## process MoF(OH)(g) + e⁻ → Mo(OH)(g) + F⁺(g) + 2e⁻
r²SCAN-D4//ωB97X-D3(BJ) results
remark: not checked against measurements
thermochemical threshold energy at 0 K: 22.92 eV

## α-cristobalite SiO₂(101) with 4.9 Q³ silanols/nm², C atom (in C2H6GaO; bonded to 3 H and C) of the adsorbed product of the step O-GaEt2* + H2O → O-GaEt(OH)* + C2H6 (earlier: GaEt3 binds at O-H and loses Et as C2H6), coverage 0.61 per nm²
HSE06 ΔSCF on r²SCAN+rVV10 geometries results
remark: its lab check passed, but had no case like this; the product may have lower forms
core-level C 1s binding energy (from the vacuum level of the adsorbate-free surface, calibrated to one measured line): 290.25 eV

## NiSi (space group Pnma, No. 62), (111) surface plane, outer planes as cut: Ni/Si/Ni/Si at depths of 0.0/0.7/1.0/1.1 Å, axes: 5.2 × 3.4 × 5.6 Å
r²SCAN+rVV10//rev-vdW-DF2 results
remark: not checked against measurements
work function: 4.79 eV
observed: NiSi (Pnma): work function = 4.84 eV

## Ruddlesden-Popper Sr₂TiO₄ with 1 La and 1 Na substituting for Sr per 4 formula units, lowest arrangement found, stress-free, space group Cm, the ideal Ruddlesden-Popper cell's axes a ≤ b, single domain at 0 K and fixed strain
DFT-LDA results
remark: the same calculation in r2SCAN+rVV10 missed its lab check; seems to include a switch that may be irreversible; the cell is polar, so this may be a frozen ferroelectric's response
permittivity between fields of ±1 MV/cm (along a): 99.4
polarization induced by 1 MV/cm (along a): 8.72 μC/cm²
energy density stored at 1 MV/cm (along a): 2.37 J/cm³

## one Al atom on free-standing monolayer 1H-MoS2 with one S vacancy in the upper face, at 4% biaxial tension
rev-vdW-DF2 on r²SCAN+rVV10 geometries results
remark: the same calculation in r2SCAN+rVV10 missed its lab check
binding energy (at its deepest site, against the free atom, positive if bound): 3.29 eV
energy relative to the free atom (at the transition state for passing through): -0.60 eV
energy relative to an adatom on the pristine sheet (at its deepest site): -1.21 eV
energy relative to an adatom on the pristine sheet (at the transition state for passing through): 1.48 eV

## an isolated pair of neutral Y atoms, lowest electronic state found, head-on collision, by centre-of-mass energy
scalar-relativistic r²SCAN results
remark: not checked against measurements
distance of closest approach (at 1000 eV): 0.644 Å
distance of closest approach (at 3000 eV): 0.462 Å

## Ir(111) (clean surface), F atom (bonded to Ir of the surface; one of 3 alike) of reacted SF6 (split into F3S (on Ir) and 3 × F (on Ir)), coverage 0.98 per nm²
r²SCAN on r²SCAN+rVV10 geometries results
remark: other products may be lower
Bader charge of F (ground state): -0.61 e
Bader charge of F (with the core hole, counting its charge): -0.01 e
adsorbate's gain of Bader electrons with the core hole (which overstates the charge transfer): 0.51

## N adatom on clean rutile SnO₂(110), coverage 0.78 per nm²
r²SCAN+rVV10 results
remark: not checked against measurements; the gap nearly closes, so it's sensitive to the cell and method; depends on the slab's thickness; at best metastable, as a reacted form is lower in r2SCAN+rVV10
adsorption energy (negative if bound): -1.61 eV
adsorption energy (against half a free N2 molecule): 3.19 eV

## extra H2O (molecular or dissociated to form two hydroxyls) in amorphous InGaZnO₄, at a site beside a void where it rests at charge 0 as two hydroxyls, with O bonded to Ga at 1.83 Å, Zn at 1.92 Å, and O bonded to Ga at 1.91 Å, In at 2.11 Å
HSE06 hybrid DFT results
remark: a learned potential made the glass; not checked against measurements, and a related check on crystals missed; one site in one model; includes a lasting rearrangement of the glass
energy as two hydroxyls less that as the whole molecule: -0.62 eV

## diamond cubic Si (space group Fd3̄m, No. 227), Pt-Zn pair (PtSi–ZnSi), net spin 0 μB at charge 0 and 1 μB at charge -1
DD-r²SCAN results
remark: such barriers missed their lab check, and real ones can be far lower
Marcus capture barrier (electron capture at charge 0): 0.03 eV
Marcus capture barrier (hole capture at charge -1): 1.13 eV

## the gas-phase reaction HfF4(NCMe) → HfF4 + MeCN, NCMe: acetonitrile
PBE0-D3(BJ) results
Hf-N distance to the leaving ligand in the reactant: 2.408 Å
total Wiberg-Mayer bond order to the leaving ligand: 0.29
relaxed force constant of the bond that breaks: 73 N/m
Bader charge on the leaving ligand in the reactant: 0.06 e
electronic dissociation energy to unrelaxed fragments: 102 kJ/mol

## interstitial N in a stack of amorphous Al₂O₃ between TaN(001) electrodes with 4.8 extra O per nm², in the electrode's outer plane at interface 1, 8.0×10¹³ per cm²
LAK results
remark: one site in one model; another form of the defect shifts it differently; only its sign was checked against measurements
shift of the electron barrier (positive if the effective work function rises): 0.18 eV

## single W atom on free-standing monolayer 1H-MoS₂ with a V_MoS6 vacancy complex (one Mo and its six S neighbours missing)
rev-vdW-DF2 on r²SCAN+rVV10 geometries results
remark: not checked against measurements; the empty opening is metastable; assumes that the spin changes freely; leaving the opening costs more; a lower state that displaces an atom of the sheet isn't counted
barrier to pass through the sheet from its deepest site: 0.68 eV

## the gas-phase dissociative electron attachment e⁻ + GaMe2(tBu) → GaMe2⁻ + tBu
PBE0-D3(BJ)//ωB97X-D3(BJ) results
remark: not checked against measurements
thermochemical threshold energy at 0 K: 1.66 eV

## CH₃CH₂OH* → CH₃CH₂O* + H* on EtCp-precovered Ru(0001) (1.9 EtCp/nm²), 1.59 nm² cell
RPBE//rev-vdW-DF2 results
remark: it binds differently on the clean surface; the clean surface's cell may differ in width
energy of the transition state less that on the clean surface, both relative to the gas: 0.20 eV

## Si-Si bond cleavage by aqueous HF₂⁻ at SiH₂-SiH₂ in the SiH₂(SiH₂)₃ ring cluster model of amorphous silicon, 3 further explicit waters, etchant at 1 mol/L, associative path
LC-ωPBE-D3(BJ)/SMD//B3LYP-D4 results
remark: this method missed its lab check; no saddle was found, so a constrained structure stands in for it
Gibbs energy of the third transition state relative to the separated reactants (Si-F forms and 2 H transfers, 25 °C): 60.1 kJ/mol

## wurtzite AlN doped with 16.7% B on the cation sites, (0001) film at -2% biaxial strain, one quasi-random Al40B8N48 cell
r2SCAN meta-GGA results
remark: not checked against measurements
static permittivity perpendicular to c (at fixed strain): 8.09
static permittivity along c (at fixed strain): 12.15

## polar orthorhombic (Pca21) Hf0.5Zr0.5O2 with Gd on 12.5% of the cation sites and compensating vacancies on 3.12% of the O sites, (001) film at +2% biaxial strain, one quasi-random Hf14Zr14Gd4O62 cell, single domain, axis 1 the long one and 3 along the polarization as counted from fluorite
DFT (PBEsol) results
remark: not checked against measurements
piezoelectric constant d33,f of a clamped film (along its normal): -5.27 pm/V

## Ta single atom + V_S(top) + V_S(bottom), nearest pair, in free-standing 1T-ZrS₂ monolayer
HSE06+rVV10 on r²SCAN+rVV10 geometries results
remark: the same calculation in r2SCAN+rVV10 missed its lab check; includes a lasting relaxation of the sheet; the empty opening is metastable; a lower state that displaces an atom of the sheet isn't counted
binding energy (at its deepest site, against the free atom, positive if bound): 6.19 eV
energy relative to an adatom on the pristine sheet (at its deepest site): -0.52 eV

## first intermediate in the aqueous cleavage of the Si-H bond of SiH(SiH3)2-H (a cluster model of silicon) by OH⁻, 3 further explicit waters, etchant at 1 mol/L, associative path; at this point: adduct
ωB97M-V/SMD//B3LYP-D4 results
Si-H Wiberg bond order (bond to the leaving group): 0.90
intrinsic atomic orbital charge on the central Si: 0.40 e
intrinsic atomic orbital charge on the leaving H: -0.17 e
Si-O Wiberg bond order (new bond): 0.35

## zinc-blende phase of Al₀.₇₅Sc₀.₂₅N in which beryllium substitution for 18.8% of the cations is compensated by vacancies on 6.25% of the nitrogen sublattice, stress-free, one quasi-random Al27Sc12Be9N45 cell
DFT (PBEsol) results
remark: not checked against measurements
lattice constant a: 4.406 Å

## perovskite SrTiO₃:Ba (1 Ba_Sr per 4 f.u.), (110) film at -2% biaxial strain, space group Pmm2
DFT (PBEsol) results
remark: not checked against measurements; for one orientation of the dopants
lowest zone-center optical phonon (20-atom cell, no LO-TO splitting): 58 cm-1
highest zone-center optical phonon (20-atom cell, no LO-TO splitting): 840 cm-1

## LiPt₂ (space group Fd3̄m, No. 227), r2SCAN structure
LAK results
ballistic conductance per area (across the (001) plane): 0.598 ×10¹⁵ S/m²
ballistic conductance per area (across the (110) plane): 0.596 ×10¹⁵ S/m²
ballistic conductance per area (across the (111) plane): 0.549 ×10¹⁵ S/m²

## the gas-phase dissociative ionization e⁻ + OsOF3 → OsF3⁺ + O + 2 e⁻
CCSD(T)//ωB97X-D3(BJ) results
remark: not checked against measurements; some of this molecule's thresholds have a large triples correction
thermochemical threshold energy at 0 K: 15.21 eV

## the gas-phase dissociative ionization e⁻ + PtBr(CO) → Pt(CO)⁺ + Br + 2 e⁻
PBE0-D3(BJ)//ωB97X-D3(BJ) results
remark: not checked against measurements
thermochemical threshold energy at 0 K: 11.90 eV

## Cu5/Cu(111), unreacted with the surface
RPBE results
remark: the same calculation in r2SCAN+rVV10 missed its lab check
energy of the heaped or upright form less the flat-lying form: 0.34 eV

## gaseous GeMe2(NH2)⁺, singlet, cation of: amidodimethylgermanium
ωB97X-D3(BJ) results
zero-point energy: 2.736 eV

## a-In-Ga-O (cation ratio In:Ga = 3:1), Ga atom (bonded to 5 O; 3.93 Å from the defect) at an O vacancy holding one H (charge -1; as H on metal; the missing O was bonded to 3 In and 1 Ga; nearest metals In at 2.0 Å, Ga at 2.1 Å, In at 2.5 Å, In at 3.3 Å and In at 3.6 Å)
HSE06 on r²SCAN geometries results
remark: such values missed their lab check; a learned potential made the glass; it may ionize in a larger cell; metals trap two of the electrons, and in HSE06 such forms are almost never as stable as charge +1; includes a lasting rearrangement of the glass
quadrupole coupling C_Q of ⁷¹Ga: -8.3 MHz

## 4H-SiC(0001) surface with each topmost Si atom terminated by one OH group, band of the symmetric C-H stretch of CH3 bonded to Si (3 modes per cell) at the reacting site after the step O-H* + SiMe3(NMe2) → O-SiMe3* + HNMe2, 1.0 nm² cell
r²SCAN+rVV10 results
remark: an idealized termination; the product may have lower forms
harmonic wavenumber of the band's lowest mode: 3011 cm-1
harmonic wavenumber of the band's highest mode: 3020 cm-1

## Cl-passivated Ge(001)-(2×1), reaction SiH4(g) + Cl* → H* + SiH3Cl(g) (exchange with a surface group; the two bonds swap partners) at a surface Ge atom, 2.56 nm² cell
rev-vdW-DF2//r²SCAN+rVV10 results
remark: not checked against measurements
adsorption energy before reaction (negative if bound): -0.10 eV
reaction energy (from the separated reactants to the separated products): -0.17 eV
reaction energy (from the separated reactants to the adsorbed products, before desorption): -0.26 eV
desorption energy of the gaseous product: 0.09 eV

## amorphous In-Ga-Zn oxide (In:Ga:Zn = 3:1:2), In atom (bonded to 5 O at 2.04 to 2.64 Å), defect-free, quenched sample 5
HSE06 on r²SCAN geometries results
remark: such values missed their lab check, which had only other elements; a learned potential made the glass; the sign means little, as η is near 1
quadrupole coupling C_Q of ¹¹⁵In: -317 MHz

## aqueous reaction Si(OSiH₃)(OH)₂-CH₃ + H2O (Si–C cleavage, low-k organosilicate cluster model), 3 further explicit waters, in pure water, associative path
DLPNO-CCSD(T)/CBS//B3LYP-D4 plus ωB97M-V/SMD solvation results
remark: this method missed its lab check; the change with temperature is unreliable; a lower path may exist
log10 of the Eyring rate per bond in s⁻¹ (80 °C, in pure water): -19.9
log10 of the Eyring rate per bond in s⁻¹ (160 °C, in pure water): -15.6